Relaxed structures from a DFT study of N on O's site near the interface of amorphous Al2O3 on amorphous InGa3Zn2O8

They can include metastable forms and reference structures, such as a clean host or a free molecule. Learned potentials proposed many of the starting structures, and made any amorphous part.

A periodic cell (Al52Ga30In10NO157Zn20, charge +4, net moment 1 μB), relaxed in r2SCAN:
270
Lattice="11 0 0 0 11 0 0 0 25.3497" pbc="T T T"
Ga 8.454 3.848 0.11
O 0.335 9.977 0.22
In 2.532 3.89 0.29
O 7.861 9.318 0.276
Zn 7.394 0.28 0.594
Zn 3.694 0.763 0.664
Ga 5.595 5.047 0.912
O 6.115 6.992 0.888
Ga 9.639 9.149 0.897
Ga 3.212 7.23 1.046
O 8.992 5.437 1.092
O 3.753 5.459 1.107
O 5.82 3.114 1.193
In 10.976 6.218 1.228
O 1.464 7.809 1.276
O 9.121 2.745 1.428
Zn 0.056 2.964 1.521
O 0.444 1.065 1.662
O 3.028 2.368 1.672
Zn 1.464 9.947 1.811
O 3.289 10.354 1.907
O 9.044 10.575 2.073
O 6.369 0.422 2.237
O 0.795 4.533 2.329
O 9.917 7.873 2.406
Ga 6.119 2.165 2.713
Zn 8.442 6.471 2.684
Ga 5.783 7.166 2.724
O 4.067 7.818 2.683
O 5.945 5.323 2.86
Ga 10.312 0.493 3.019
Zn 8.895 3.55 3.093
In 7.406 9.959 3.326
Ga 2.906 2.053 3.425
O 7.278 7.886 3.434
Ga 3.894 9.736 3.478
O 0.443 10.014 3.551
O 7.392 2.645 3.944
Zn 4.626 4.496 3.884
Ga 10.965 8.199 3.925
O 4.714 2.511 3.976
O 9.107 5.194 4.006
O 1.109 6.78 3.969
Ga 1.197 4.887 4.069
O 9.961 1.871 4.205
Zn 3.029 7.137 4.422
O 5.519 9.926 4.355
O 3.258 0.516 4.454
O 1.73 2.881 4.565
O 3.048 5.137 4.726
O 2.84 8.99 4.817
O 8.62 10.695 4.897
Zn 1.687 10.486 5.035
Ga 8.136 1.507 5.194
Ga 4.758 1.099 5.502
O 4.819 7.241 5.586
Zn 10.995 2.582 5.661
O 10.476 8.22 5.746
O 0.397 4.659 5.782
O 5.804 4.357 5.892
In 8.8 4.758 5.93
Ga 5.412 8.911 5.909
O 6.511 1.02 6.123
N 6.491 5.12 6.426
O 8.828 2.718 6.52
In 2.53 3.851 6.458
Zn 0.035 6.386 6.65
In 8.994 9.512 6.58
O 0.608 10.607 6.582
O 3.91 2.252 6.735
O 6.973 9.089 6.941
O 4.64 10.355 6.961
Zn 3.736 6.79 7.069
O 0.971 2.585 7.434
O 9.33 5.968 7.428
O 1.633 7.231 7.358
Ga 0.749 8.921 7.383
O 3.756 5.005 7.731
Ga 6.507 10.778 7.704
Zn 1.524 0.749 7.759
O 8.459 0.139 8.086
O 10.094 8.955 8.347
In 7.901 2.413 8.441
Ga 4.357 1.905 8.464
O 6.871 4.324 8.571
O 4.188 7.998 8.608
Ga 3.845 9.844 8.633
O 6.081 1.366 8.738
O 1.902 9.449 8.792
O 3.139 0.619 8.898
Ga 5.09 4.686 9.01
Ga 0.209 2.865 9.144
Zn 8.712 5.372 9.164
Zn 2.294 7.483 9.207
O 9.487 3.437 9.443
O 0.101 0.946 9.549
O 5.713 9.975 9.522
Ga 9.456 0.002 9.721
O 4.301 3.173 9.771
Ga 9.538 8.002 9.84
O 1.476 3.989 9.868
O 7.855 7.176 9.901
In 5.907 7.911 9.946
O 10.322 6.398 10.108
O 4.971 6.002 10.239
Zn 1.731 10.973 10.283
O 8.178 1.197 10.489
Zn 6.282 0.533 10.638
Ga 2.852 3.269 10.911
O 9.699 9.55 10.933
O 2.215 6.917 10.982
O 2.959 9.779 11.213
In 0.63 5.397 11.293
O 2.253 1.616 11.452
In 9.108 2.646 11.727
Ga 4.013 6.32 11.797
Zn 7.762 6.396 11.877
O 5.195 1.148 12.073
O 10.911 3.554 12.097
O 3.294 4.585 12.14
O 8.133 4.552 12.116
O 5.919 7.434 12.066
Ga 2.168 8.471 12.193
Zn 3.594 0.197 12.45
O 10.194 0.989 12.782
Ga 0.971 1.414 12.829
O 8.396 7.956 12.93
Ga 9.778 9.201 12.851
O 0.525 8.348 13.044
O 3.467 7.525 13.121
O 0.577 5.657 13.349
Ga 6.121 1.896 13.453
Ga 6.637 8.426 13.523
O 1.917 10.903 13.457
O 7.972 2.136 13.579
O 5.952 3.727 13.639
Zn 4.072 4.098 13.814
Al 7.793 4.124 13.826
O 6.517 10.213 13.771
Al 0.13 4.042 13.913
O 1.339 2.712 14.006
Al 0.644 7.068 14.348
O 9.68 10.044 14.471
Ga 9.389 0.947 14.61
O 9.477 3.987 14.584
O 7.474 5.661 14.738
Al 3.732 7.514 14.948
O 4.188 5.709 15.022
O 5.763 7.644 15.034
O 3.38 9.325 15.12
O 5.482 1.424 15.157
Al 2.003 10.453 15.16
O 2.058 6.821 15.311
O 10.287 7.289 15.386
Al 6.442 10.916 15.364
O 3.267 3.433 15.527
Al 5.871 5.802 15.611
Al 1.474 2.491 15.808
O 0.802 4.284 15.786
Al 8.715 6.526 15.775
O 8.047 0.406 15.93
O 10.533 1.905 15.863
Al 2.499 5.134 15.85
O 2.305 0.941 16.026
Al 9.943 9.011 15.99
O 0.684 9.641 16.047
O 8.252 8.271 16.08
Al 4.774 2.736 16.215
Al 9.809 3.561 16.388
O 5.837 4.149 16.481
O 5.745 9.82 16.522
Al 6.607 8.246 16.735
Al 4.085 9.387 16.763
O 9.016 5.18 16.919
O 8.128 2.869 16.965
O 4.079 7.649 16.966
O 6.748 6.4 17.143
Al 7.361 4.414 17.373
Al 8.028 1.219 17.51
O 2.616 5.3 17.588
O 4.339 1.951 17.686
O 1.594 2.574 17.747
O 2.927 10.195 17.678
Al 1.174 9.612 17.786
Al 2.721 1.021 17.923
Al 2.928 6.968 18.139
O 10.259 9.123 18.117
O 10.375 3.475 18.211
O 1.464 7.942 18.246
O 6.591 0.619 18.338
Al 1.31 4.318 18.397
O 9.431 0.827 18.509
O 6.928 8.549 18.459
O 0.971 0.222 18.58
Al 10.99 1.813 18.562
O 0.231 5.692 18.721
Al 7.343 6.855 18.923
Al 9.546 5.043 19
Al 10.839 7.425 18.995
O 7.592 4.766 19.089
O 9.087 6.853 19.068
Al 5.178 1.548 19.214
Al 6.468 10.066 19.383
Al 9.549 10.255 19.364
O 3.446 0.921 19.693
O 3.602 6.787 19.735
O 4.828 9.333 19.665
O 2.113 4.185 20.038
O 6.015 2.902 20.122
O 6.084 6.447 20.102
O 8.05 10.053 20.239
O 0.591 1.91 20.259
Al 1.123 0.151 20.472
Al 6.237 4.698 20.502
O 5.772 0.438 20.623
Al 5.015 7.821 20.648
O 2.218 9.707 20.604
O 0.244 7.501 20.722
Al 3.888 10.455 20.685
O 9.812 4.728 20.767
Al 3.093 5.488 20.79
O 10.558 10.347 20.774
Al 1.51 3 21.231
Al 6.619 1.782 21.439
O 4.522 4.652 21.447
Al 0.203 5.792 21.533
Al 1.839 8.124 21.538
O 6.34 8.546 21.683
O 8.325 2.204 21.894
O 1.952 6.258 21.861
O 3.72 8.121 21.927
Al 7.74 9.492 21.894
Al 8.863 3.956 22.044
O 7.276 4.803 22.009
O 2.877 2.407 22.233
O 1.164 0.392 22.278
O 0.67 4.029 22.323
O 4.048 10.853 22.517
Al 10.768 10.169 22.572
Al 4.278 3.382 22.657
O 9.253 9.019 22.71
O 5.745 2.413 22.836
O 7.224 10.987 22.885
Al 2.643 0.806 23.037
O 10.294 6.028 23.036
O 0.948 8.824 23.05
Al 8.531 1.243 23.414
Al 6.727 5.706 23.434
Al 9.476 7.454 23.547
Al 4.306 7.865 23.538
Al 5.508 10.687 23.538
O 5.193 6.401 23.7
O 10.079 0.481 23.828
O 9.35 3.768 23.8
Al 0.078 4.311 23.921
O 7.793 7.037 23.947
O 5.48 9.059 24.253
O 4.188 3.467 24.425
O 2.232 0.655 24.711
Al 5.848 2.55 24.727
O 2.965 7.997 24.705
O 7.636 1.89 24.8
O 6.759 4.474 24.782
Al 1.144 8.442 24.791
O 5.297 0.789 24.923
O 0.614 2.77 24.944
O 1.074 5.301 25.02
Al 6.77 8.075 24.991
Al 0.484 0.876 25.109
O 10.361 7.773 25.061

A periodic cell (Al52Ga30In10NO157Zn20, charge +2, net moment 1 μB), relaxed in r2SCAN:
270
Lattice="11 0 0 0 11 0 0 0 25.3497" pbc="T T T"
Ga 8.415 3.855 0.201
O 0.275 9.931 0.232
O 7.858 9.36 0.284
In 2.548 3.94 0.414
Zn 7.583 0.361 0.672
Zn 3.647 0.739 0.672
Ga 9.606 9.105 0.894
Ga 5.596 5.13 1.037
O 3.74 5.521 1.122
O 6.069 7.05 1.053
Ga 3.215 7.294 1.066
O 5.765 3.168 1.232
O 8.946 5.419 1.191
In 10.936 6.18 1.196
O 1.42 7.77 1.233
O 9.093 2.759 1.534
O 2.974 2.326 1.681
Zn 0.037 2.872 1.656
O 0.417 0.97 1.766
Zn 1.384 9.934 1.861
O 3.229 10.288 1.872
O 9.052 10.571 2.098
O 6.4 0.455 2.2
O 0.808 4.51 2.3
O 9.855 7.825 2.33
Ga 6.082 2.171 2.715
O 4.005 7.854 2.713
Zn 8.359 6.461 2.763
O 5.919 5.324 2.972
Ga 5.694 7.157 3.041
Ga 10.259 0.461 3.178
Zn 8.879 3.627 3.203
In 7.379 10.007 3.347
Ga 2.831 2.033 3.447
O 7.271 7.962 3.447
Ga 3.852 9.738 3.464
O 0.397 9.918 3.613
O 1.05 6.778 3.885
Ga 10.804 8.11 3.905
O 4.662 2.376 3.975
O 7.313 2.716 3.964
Ga 1.254 4.865 4.056
O 9.943 1.96 4.238
Zn 4.825 4.38 4.198
O 8.897 5.238 4.212
O 5.464 10.085 4.345
O 3.1 0.439 4.417
Zn 2.922 7.12 4.434
O 1.715 2.946 4.544
O 3.092 5.189 4.694
O 8.652 10.796 4.863
O 3.047 8.922 4.976
Zn 1.66 10.233 5.09
Ga 8.081 1.593 5.219
O 5.166 7.244 5.221
Ga 4.696 0.988 5.439
O 10.141 8.1 5.602
Zn 10.761 2.866 5.775
O 0.486 4.728 5.788
Ga 5.351 8.954 5.86
In 8.036 4.91 6.042
O 6.461 1.044 6.092
O 5.234 4.076 6.119
O 8.725 2.831 6.522
In 2.474 3.948 6.487
Zn 10.765 6.375 6.569
In 9.025 9.548 6.553
O 3.614 2.024 6.705
O 0.736 10.492 6.712
Zn 4.504 6.442 6.787
N 6.016 4.845 6.877
O 6.97 9.146 6.853
O 4.625 10.384 6.913
Zn 1.907 0.873 7.353
O 0.931 2.554 7.41
O 9.135 5.89 7.438
O 1.302 7.204 7.392
Ga 6.524 10.808 7.629
Ga 0.832 8.918 7.711
O 3.444 5.242 7.827
O 8.492 0.152 8.043
O 4.412 7.918 8.214
Ga 4.386 1.849 8.382
O 10.069 9.034 8.427
In 8.004 2.363 8.507
Ga 3.881 9.732 8.581
O 6.108 1.34 8.698
Zn 2.623 6.836 8.8
O 3.191 0.56 8.876
Ga 5.385 4.675 8.884
O 2.095 9.278 8.968
Ga 0.338 2.69 9.174
O 7.146 4.153 9.178
Zn 8.827 5.24 9.228
O 4.357 3.237 9.548
O 9.652 3.295 9.514
O 5.675 9.937 9.492
O 0.148 0.845 9.676
Ga 9.513 10.918 9.699
O 1.555 3.926 9.836
In 5.942 7.884 9.806
O 7.869 7.199 9.903
Ga 9.555 7.951 9.853
O 4.986 6.013 10.068
O 10.283 6.328 10.19
Zn 1.825 10.927 10.215
O 8.206 1.098 10.491
Zn 6.29 0.498 10.6
Ga 3.005 3.27 10.808
O 2.336 6.846 10.782
O 9.706 9.488 10.96
In 0.742 5.351 11.228
O 3.041 9.796 11.281
O 2.355 1.658 11.413
In 9.149 2.636 11.669
Ga 4.116 6.311 11.706
Zn 7.793 6.36 11.795
O 5.232 1.171 12.042
O 5.907 7.377 11.999
Ga 2.207 8.369 11.99
O 10.975 3.534 12.092
O 8.209 4.546 12.131
O 3.44 4.564 12.061
Zn 3.609 0.23 12.457
Ga 1.012 1.512 12.747
O 10.234 1.043 12.787
Ga 9.803 9.135 12.826
O 8.399 7.899 12.927
O 0.585 8.325 12.954
O 3.439 7.448 13.056
O 0.676 5.646 13.3
Ga 6.152 1.932 13.412
O 1.919 0.012 13.451
Ga 6.637 8.388 13.455
O 8.002 2.158 13.571
O 5.979 3.753 13.64
O 6.54 10.177 13.724
Zn 4.08 4.111 13.792
Al 7.837 4.123 13.815
Al 0.174 4.057 13.883
O 1.388 2.747 14.005
Al 0.711 7.074 14.275
O 9.703 10.03 14.423
Ga 9.441 0.954 14.566
O 9.527 4.027 14.583
O 7.498 5.654 14.741
Al 3.737 7.516 14.876
O 4.2 5.715 15.016
O 5.772 7.64 14.991
O 5.516 1.425 15.12
O 3.381 9.33 15.078
Al 2.013 10.488 15.11
O 2.078 6.835 15.307
O 10.327 7.301 15.297
Al 6.478 10.911 15.302
O 3.302 3.443 15.523
Al 5.887 5.807 15.592
Al 8.768 6.524 15.716
Al 1.512 2.506 15.796
O 0.839 4.299 15.8
O 8.078 0.411 15.891
O 10.562 1.916 15.854
Al 2.531 5.15 15.855
Al 9.974 9.014 15.935
O 2.336 0.95 16.03
O 0.702 9.671 16.023
O 8.291 8.253 16.072
Al 4.812 2.736 16.189
Al 9.847 3.578 16.371
O 5.861 4.154 16.466
O 5.768 9.829 16.471
Al 6.628 8.252 16.705
Al 4.101 9.4 16.71
O 9.033 5.205 16.91
O 8.156 2.889 16.957
O 4.106 7.671 16.962
O 6.731 6.419 17.135
Al 7.374 4.437 17.36
Al 8.057 1.228 17.473
O 2.651 5.317 17.597
O 4.384 1.971 17.673
O 1.63 2.59 17.748
O 2.974 10.21 17.67
Al 1.208 9.641 17.758
Al 2.763 1.039 17.915
Al 2.954 6.994 18.135
O 10.282 9.141 18.104
O 10.41 3.49 18.181
O 1.493 7.975 18.22
O 6.62 0.644 18.321
Al 1.304 4.347 18.371
O 6.931 8.582 18.433
O 9.452 0.83 18.487
Al 0.016 1.824 18.539
O 1.003 0.235 18.574
O 0.227 5.741 18.61
Al 9.558 5.082 18.944
Al 7.343 6.878 18.906
Al 10.853 7.459 18.949
O 7.59 4.821 19.073
O 9.091 6.892 19.056
Al 5.219 1.598 19.218
Al 6.482 10.104 19.363
Al 9.549 10.257 19.353
O 3.486 0.963 19.683
O 4.856 9.374 19.706
O 3.568 6.825 19.764
O 6.026 2.969 20.134
O 2.036 4.244 20.067
O 6.08 6.498 20.103
O 0.592 1.917 20.244
O 8.048 10.059 20.24
Al 1.115 0.164 20.472
Al 6.25 4.754 20.533
O 5.817 0.51 20.625
O 2.24 9.749 20.618
O 9.869 4.715 20.668
O 0.281 7.525 20.672
Al 5.014 7.858 20.683
Al 3.908 10.515 20.693
Al 3.05 5.528 20.823
O 10.554 10.352 20.766
Al 1.446 3.032 21.243
Al 6.646 1.875 21.475
O 4.486 4.692 21.466
Al 0.142 5.839 21.511
Al 1.835 8.153 21.538
O 6.317 8.583 21.747
O 1.887 6.26 21.916
O 3.7 8.122 21.949
Al 7.702 9.565 21.914
O 8.333 2.356 21.958
Al 8.964 4.227 22.139
O 7.276 4.908 22.051
O 1.135 0.417 22.277
O 2.82 2.444 22.256
O 0.545 3.995 22.371
O 4.05 10.899 22.52
Al 10.737 10.193 22.576
Al 4.234 3.421 22.682
O 9.212 9.067 22.718
O 9.903 6.034 22.767
O 7.211 0.073 22.895
O 5.725 2.492 22.856
O 0.922 8.841 23.037
Al 2.614 0.817 23.052
Al 8.533 1.355 23.435
Al 6.681 5.748 23.505
Al 9.354 7.477 23.523
Al 4.298 7.914 23.566
Al 5.501 10.744 23.581
O 5.142 6.432 23.754
O 10.051 0.504 23.854
O 9.364 3.779 23.919
Al 0.127 3.996 24.039
O 7.711 7.09 24.055
O 5.454 9.11 24.309
O 4.123 3.492 24.446
O 2.191 0.555 24.713
O 2.943 8.038 24.708
O 7.615 1.94 24.847
Al 5.797 2.609 24.767
O 6.731 4.516 24.846
Al 1.115 8.427 24.779
O 5.223 0.866 24.92
O 1.002 5.199 24.984
O 10.345 7.714 24.985
O 0.614 2.623 25.057
Al 6.706 8.114 25.124
Al 0.461 0.788 25.178

A periodic cell (Al52Ga30In10NO157Zn20, charge +1), relaxed in r2SCAN:
270
Lattice="11 0 0 0 11 0 0 0 25.3497" pbc="T T T"
Ga 8.392 3.84 0.187
O 7.881 9.357 0.246
O 0.335 9.886 0.273
In 2.565 3.897 0.429
Zn 7.516 0.305 0.647
Zn 3.651 0.647 0.696
O 5.647 7.188 0.751
Ga 9.63 9.074 0.893
Ga 5.591 5.229 0.982
Ga 3.499 7.334 1.044
O 8.984 5.407 1.09
O 5.851 3.171 1.232
O 3.733 5.452 1.179
In -0.001 6.169 1.172
O 1.555 7.695 1.199
O 9.07 2.732 1.527
Zn 0.009 2.874 1.623
O 0.455 0.993 1.715
O 3.064 2.285 1.691
O 3.397 10.049 1.741
Zn 1.543 9.669 1.856
O 9.059 10.508 2.13
O 6.324 0.338 2.185
O 0.832 4.48 2.29
O 9.911 7.758 2.283
Ga 6.064 2.073 2.653
Zn 8.333 6.321 2.694
O 6.063 5.491 2.825
O 3.989 7.769 2.858
Ga 10.394 0.352 3.069
Zn 8.803 3.491 3.214
O 7.349 7.904 3.204
Ga 5.682 7.255 3.441
In 7.367 9.951 3.392
Ga 2.878 1.993 3.469
Ga 3.93 9.802 3.484
O 0.487 9.834 3.552
O 4.698 2.537 3.932
Zn 4.809 4.576 3.921
Ga 10.786 8.097 3.873
O 7.326 2.385 3.985
Ga 1.297 4.856 4.027
O 1.045 6.765 3.959
O 2.968 0.325 4.129
O 8.917 5.108 4.147
O 10.02 1.755 4.225
O 5.533 9.688 4.378
Zn 2.898 7.138 4.51
O 1.747 2.918 4.56
O 3.129 5.17 4.683
O 8.574 10.6 4.993
O 3.111 8.931 5.139
Zn 1.703 10.302 5.109
Ga 8.345 1.425 5.238
O 5.22 7.141 5.287
Ga 5.56 2.474 5.63
O 6.052 4.286 5.58
O 10.118 8.102 5.556
Zn 10.9 2.788 5.68
O 0.513 4.705 5.758
In 8.084 4.788 6.017
Ga 4.882 8.889 6.047
O 6.75 1.274 6.359
Zn 10.82 6.405 6.402
O 8.963 2.789 6.457
In 2.44 3.975 6.493
Zn 5.128 5.755 6.583
In 8.883 9.339 6.648
O 0.609 10.456 6.634
O 4.102 2.63 6.8
O 4.656 10.545 7.015
O 6.874 8.998 7.126
O 9.128 6.068 7.233
O 1.004 2.544 7.416
O 1.265 7.21 7.395
Zn 1.599 0.706 7.647
O 3.431 5.324 7.741
Ga 0.778 8.907 7.67
Ga 6.416 10.793 7.705
O 4.302 8.079 7.849
O 8.45 0.099 8.107
O 7.297 4.459 8.222
In 7.974 2.268 8.329
N 6.213 5.483 8.256
Ga 4.399 1.991 8.486
O 10.051 8.997 8.46
Ga 3.89 9.855 8.616
Zn 2.672 7.031 8.756
O 2.064 9.488 8.84
O 3.129 0.76 8.87
O 6.096 1.412 8.854
In 6.13 7.733 8.905
Zn 9.006 5.253 8.961
Ga 0.278 2.759 9.139
Ga 4.653 4.977 9.137
O 9.535 3.307 9.384
O 5.63 9.891 9.492
O 0.134 0.886 9.573
Ga 9.492 10.925 9.729
O 4.29 3.312 9.793
O 1.481 3.969 9.86
Ga 9.515 8.001 9.938
O 4.446 6.547 10.099
O 7.763 7.53 10.078
Zn 1.809 0.005 10.266
O 9.987 6.269 10.283
O 8.213 1.085 10.54
Zn 6.301 0.38 10.64
O 1.787 7.071 10.615
Ga 2.848 3.316 10.962
O 9.824 9.537 11.007
In 0.622 5.445 11.223
O 2.951 9.814 11.264
O 2.293 1.66 11.486
In 9.117 2.615 11.695
Zn 7.84 6.341 11.712
Ga 4.357 6.411 11.927
Ga 2.102 8.349 11.916
O 5.238 1.069 12.09
O 10.904 3.593 12.065
O 8.113 4.473 12.097
O 3.418 4.69 12.089
O 6.049 6.916 12.408
Zn 3.624 0.137 12.502
O 10.224 1.039 12.82
Ga 1.005 1.435 12.84
Ga 9.819 9.151 12.877
O 3.397 7.537 13.029
O 8.484 7.859 12.967
O 0.575 8.372 13.045
O 0.619 5.674 13.319
Ga 6.135 1.887 13.439
O 1.942 10.979 13.509
O 7.981 2.126 13.605
Ga 6.729 8.25 13.558
O 5.942 3.702 13.669
Zn 4.062 4.117 13.791
Al 7.787 4.12 13.811
O 6.545 10.052 13.776
Al 0.129 4.072 13.86
O 1.349 2.767 13.997
Al 0.687 7.091 14.308
O 9.687 10.04 14.479
Ga 9.4 0.949 14.599
O 9.492 4.025 14.576
O 7.477 5.631 14.78
Al 3.721 7.536 14.88
O 4.181 5.726 15
O 5.49 1.372 15.138
O 5.758 7.628 15.099
O 3.404 9.332 15.129
Al 2.026 10.467 15.171
O 2.073 6.842 15.311
Al 6.458 10.851 15.322
O 10.325 7.294 15.367
O 3.285 3.44 15.518
Al 5.859 5.804 15.622
Al 8.761 6.508 15.734
Al 1.486 2.519 15.797
O 0.82 4.304 15.804
Al 2.513 5.152 15.849
O 8.043 0.399 15.916
O 10.542 1.922 15.858
O 2.313 0.967 16.038
Al 9.96 9.007 15.985
O 8.267 8.233 16.091
O 0.699 9.657 16.052
Al 4.792 2.714 16.186
Al 9.817 3.574 16.37
O 5.827 4.143 16.478
O 5.765 9.813 16.538
Al 6.612 8.224 16.754
Al 4.103 9.377 16.778
O 9.021 5.193 16.924
O 8.128 2.885 16.957
O 4.081 7.652 17.009
O 6.72 6.382 17.179
Al 7.35 4.437 17.366
Al 8.02 1.226 17.489
O 2.632 5.304 17.593
O 4.368 1.964 17.681
O 2.939 10.22 17.664
O 1.611 2.591 17.754
Al 1.193 9.636 17.783
Al 2.745 1.047 17.92
Al 2.92 6.974 18.149
O 10.256 9.135 18.103
O 10.391 3.486 18.181
O 1.471 7.97 18.245
O 6.601 0.626 18.342
Al 1.282 4.344 18.366
O 9.438 0.84 18.478
Al 10.997 1.826 18.537
O 6.926 8.544 18.479
O 0.971 0.235 18.579
O 0.21 5.738 18.596
Al 9.547 5.066 18.947
Al 7.333 6.843 18.942
Al 10.832 7.445 18.965
O 7.591 4.79 19.087
O 9.08 6.875 19.079
Al 5.208 1.567 19.225
Al 9.55 10.275 19.347
Al 6.463 10.07 19.402
O 4.8 9.362 19.634
O 3.461 0.954 19.686
O 3.551 6.8 19.767
O 6.051 2.913 20.137
O 2.006 4.244 20.063
O 6.05 6.446 20.104
O 0.569 1.918 20.246
O 8.059 10.107 20.227
Al 1.094 0.169 20.474
Al 6.238 4.703 20.533
O 5.788 0.464 20.631
Al 4.998 7.842 20.628
O 2.198 9.746 20.59
O 9.878 4.704 20.667
O 0.27 7.503 20.685
Al 3.875 10.481 20.678
Al 3.048 5.501 20.826
O 10.543 10.343 20.772
Al 1.433 3.029 21.24
O 4.472 4.609 21.405
Al 6.669 1.811 21.48
Al 0.143 5.822 21.533
Al 1.828 8.151 21.526
O 6.348 8.613 21.586
O 8.354 2.338 21.943
O 1.899 6.257 21.921
O 3.694 8.192 21.886
Al 7.72 9.577 21.889
O 7.286 4.873 22.035
Al 8.967 4.195 22.126
O 1.12 0.416 22.277
O 2.8 2.448 22.262
O 0.538 3.994 22.369
O 4.024 10.921 22.49
Al 10.739 10.176 22.587
Al 4.241 3.393 22.673
O 9.208 9.051 22.714
O 7.222 0.104 22.849
O 5.726 2.449 22.85
O 9.885 6.011 22.78
Al 2.599 0.82 23.047
O 0.938 8.834 23.035
Al 8.573 1.379 23.447
Al 6.675 5.758 23.452
O 5.107 6.391 23.453
Al 9.347 7.463 23.535
Al 4.312 7.909 23.486
Al 5.491 10.8 23.52
O 10.06 0.471 23.878
O 9.365 3.706 23.906
Al 0.131 3.958 24.04
O 7.681 7.106 24.044
O 5.49 9.14 24.142
O 4.14 3.475 24.438
O 2.217 0.531 24.707
O 3.004 8.015 24.663
O 7.61 1.928 24.847
Al 5.79 2.598 24.775
O 6.716 4.563 24.83
Al 1.184 8.382 24.772
O 5.235 0.848 24.921
O 0.635 2.589 25.042
O 1.017 5.155 24.968
O 10.378 7.701 24.968
Al 6.671 8.184 25.065
Al 0.5 0.741 25.204
